DFT results

SmBe2ScS5 (C2221) by r2SCAN+rVV10 (remark: 4f moments left out) → net moment 0.0 μB/atom